kesterite Cu₂ZnSnS₄ by r²SCAN → a-axis thermal pressure coefficient at room temperature 2.2 MPa/K, thermal pressure coefficient along the b axis at room temperature 2.2 MPa/K, thermal pressure slope ∂P_th/∂T along c at room temperature 2.2 MPa/K
thiogallate-type CdAl₂Se₄ by r2SCAN and r2SCAN+rVV10 → ordinary refractive index 2.375, index of refraction for c-polarized light 2.353